Calculated properties

According to MACE-MPA-0 (machine-learned potential), Ta$_3$Mo$_{13}$ (Pm$\bar{3}$m, #221) has a K$_0$ of 308 GPa.
According to DFT-LDA, Pb substituting for Al (site 3 of 7) in Al7P2AsSb4 (R3m) (1 in 28) (remark: doubtful: the moment doesn't fit the electron count, so bands are partly filled on this k-mesh) has a total spin magnetic moment of the cell of 0.572 μB and a maximum local spin moment of 0.172 μB.
According to HSE06 hybrid DFT, a 2D form of ZrTi$_2$Sn$_2$Se$_{10}$ has a calculated largest energy gap near the Fermi level of 0.862 eV and a calculated gap between the highest occupied and lowest unoccupied levels of 0.862 eV.
According to DFT (PBEsol), Ti replacing Y in Y$_2$Fe$_3$Si (P6$_3$/mmc, #194) (1-in-12 replacement) (remark: doubtful) has a unit-cell edge length a of 5.068 Å, a cell length c of 8.097 Å, a mean dopant–neighbour distance over the 16 closest atoms of 2.927 Å and a change in average atomic volume of -1.661 %.
According to r2SCAN meta-GGA, the (001) surface of Ag2ZnF5 (Cmcm) (5.3 Å film) has a density of states within about 0.2 eV of the Fermi energy of 0.635 states/eV per atom.
At the r2SCAN meta-GGA level, neutral Ag on the Ru site in RuAgSn$_4$ (Fmmm, #69) (supercell of 24 atoms) shows a mean outward relaxation of the nearest neighbours around the defect of 0.082 Å and a maximum displacement of a host atom from its unrelaxed position of 0.126 Å.
At the HISS level, a Cs$_2$RbNbOF$_5$(100) slab (I4mm, #107) (13.3-Å-thick slab) (remark: doubtful: it includes the strain energy of another functional's geometry) shows an E$_{surf}$ of 0.2 J/m².
According to TASK, Cl substituting for S in Al2SSe2 (I41md) (1 in 6) has a calculated gap between the highest occupied and lowest unoccupied levels of 0.397 eV.
At the PBEsol+DMFT level, MnSbTe (P2$_1$/c, #14) shows a largest long-lived d-shell local moment in the paramagnetic state of 1.702 μB, a largest equal-time local magnetic moment of any d shell of 2.417 μB and a ratio of the quasiparticle effective mass to the band mass of 3.799.
According to optB88-vdW, LuPtAs (P6$_3$/mmc, #194) has a density of states within about 0.4 eV of the Fermi energy of 0.265 states/eV per atom.
At the r2SCAN meta-GGA level, Sb replacing Si (4-fold site) in MgLa$_2$Zn$_4$Si$_3$ (C222, #21) (1-in-9 replacement) (remark: doubtful) shows a density of states within about 0.4 eV of the Fermi energy of 0.350 states/eV per atom.
According to DFT (PBEsol), corundum V2O3 (R-3c) has a density of states within about 0.4 eV of the Fermi energy of 0.513 states/eV per atom, a spin polarisation near the Fermi level of 22.95 % and a maximum local spin moment of 0.870 μB. As measured, V2O3 (R-3c) has an ordered moment of 1.2 μB (for V).
At the DFT (PBEsol) level, Cu replacing Rh (site 2 of 3) in La$_2$ScRh$_4$Si$_3$ (C222, #21) (1-in-12 replacement) shows a substitutional energy of 1.7 eV.
According to HSE06 hybrid DFT, SrBiO$_2$Br (P2$_1$/m, #11) has a calculated smallest direct gap of 4.993 eV.
According to r2SCAN meta-GGA, a neutral O interstitial in NaO$_2$Br (P2$_1$/c, #14) (supercell of 32 atoms) has a maximum displacement of a host atom from its unrelaxed position of 0.445 Å.
At the r2SCAN meta-GGA level, In$_2$Sn$_5$ (Immm, #71) shows a density of states within about 0.2 eV of the Fermi energy of 0.481 states/eV per atom.
At the DFT (PBEsol) level, a HgSn$_3$SbAs(010) slab (P2$_1$/m, #11) (8.2-Å-thick slab) shows a work function Φ of 4.3 eV.
At the r2SCAN meta-GGA level, Bi replacing Se in a sheet of ScSbSeTe$_2$ (1-in-4 replacement) shows a substitutional energy of 2.8 eV.
At the HSE06 hybrid DFT level, La$_2$CoRh$_3$Pt$_6$ (C2/m, #12) (remark: not the ground state; doubtful) shows a formation energy of -0.8 eV per atom.
At the PET-OMat-S (machine-learned potential) level, the (11-20) surface of RbHS (R3m) (7.7 Å film) shows an E$_{surf}$ of 0.2 J/m².
According to r2SCAN+rVV10, Au replacing Co (site 2 of 2) in alpha-Co$_2$Si (1-in-16 replacement) has a density of states within about 0.4 eV of the Fermi energy of 0.554 states/eV per atom, a spin polarisation near the Fermi level of -29.81 %, a total spin magnetic moment of the cell of 11.36 μB and a maximum local spin moment of 1.222 μB.
According to r2SCAN meta-GGA, Na substituting for As in Ag3AsO4 (P-43n) (1 in 4) has a substitutional energy of 5.3 eV.
At the r2SCAN meta-GGA level, a neutral S interstitial in Y$_4$InS$_2$ (P2$_1$/m, #11) (supercell of 28 atoms) shows a density of states within about 0.4 eV of the Fermi energy of 0.545 states/eV per atom.
According to DFT (PBEsol), neutral interstitial H in Mo$_5$RuPtAl (Pmm2, #25) (supercell of 32 atoms) has a density of states within about 0.4 eV of the Fermi energy of 0.609 states/eV per atom.
According to DFT (PBEsol), Sc3S2 (R-3c) has a lowest optical-branch frequency at the BZ center (negative for an imaginary mode) of 71.19 cm^-1.
At the r2SCAN meta-GGA level, Mg$_2$GeO$_4$ (P$\bar{3}$m1, #164) shows a m$_h$* (harmonic average over directions) of 8.736 m_e, a G$_H$ of 68.43 GPa, a polycrystalline Young's modulus (Hill) of 172.4 GPa, a stiffness matrix element C11 of 182.3 GPa, a stiffness matrix element C12 of 75.52 GPa and a stiffness matrix element C13 of 62.10 GPa. Experiment gives Mg2GeO4 (spinel, Fd-3m) a shear modulus of 110 GPa (single crystal, 298 K).
At the HSE06 hybrid DFT level, a (101) slab of RbIF (thickness ≈ 8 Å, indices referred to the ordered cell, Na substituted for the outermost Rb) shows an electron affinity of 3.4 eV.
At the r2SCAN meta-GGA level, Zn replacing Li (6-fold site) in Li$_4$HgP$_2$ (R$\bar{3}$m, #166) (1-in-16 replacement) shows a unit-cell edge length a of 4.290 Å, a cell length c of 24.42 Å, a mean dopant–neighbour distance over the 6 closest atoms of 2.555 Å and a change in average atomic volume of -2.045 %.
According to r2SCAN meta-GGA, Sc$_2$AlN$_3$ (P2$_1$/m, #11) has a formation energy of -1.9 eV per atom.
According to OFR2, ZrPtS2Se2 (P-3m1) has a calculated largest energy gap near the Fermi level of 0.331 eV and a calculated gap between the highest occupied and lowest unoccupied levels of 0.331 eV.
At the BEEF-vdW level, a ScNi$_2$Ga(110) slab (Fm$\bar{3}$m, #225) (6.3-Å-thick slab) shows a work function Φ of 4.1 eV.
At the DFT (PBEsol) level, an YNiGeSi(001) slab (Cmcm, #63) (8.0-Å-thick slab) shows a work function Φ of 4.2 eV.